Simulation summary

HSE06 with spin–orbit coupling run on Ca2MgBiSb [Cmc2_1, orthorhombic] finished: a-axis Seebeck coefficient α_a (undoped, T = 300 K) = -502 uV/K, a-axis Seebeck coefficient α_a (undoped, T = 600 K) = -325 uV/K, a-axis Seebeck coefficient α_a (undoped, T = 900 K) = -251 uV/K, intrinsic Seebeck coefficient along the b axis at 300 K = 366 uV/K, intrinsic Seebeck coefficient along the b axis at 600 K = 193 uV/K, intrinsic Seebeck coefficient along the b axis at 900 K = 148 uV/K
r2SCAN and r2SCAN+rVV10 run on MgHg2Te3 [Cmc21] (remark: signs depend on the cell's orientation) finished: EO coefficient r33 = -13.3 pm/V, EO coefficient r23 = 6.24 pm/V, EO coefficient r51 = 5.50 pm/V, EO coefficient r42 = 5.21 pm/V, EO coefficient r13 = 5.07 pm/V